First-principles data

1. reaction CCHC* → CHC* + C* on Rh(111) precovered with 4.0 CO per nm², slab cell with a surface area of 1.01 nm²: harmonic transition-state theory on rev-vdW-DF2 (remark: this method missed its lab check on clean surfaces' barriers) log10 of the forward rate constant in s⁻¹ at 200 °C 1.2, log10 of the forward rate constant in s⁻¹ at 300 °C 3.4, log10 of the forward rate constant in s⁻¹ at 400 °C 5.0, log10 of the reverse rate constant in s⁻¹ at 300 °C, per site at unit coverages 3.7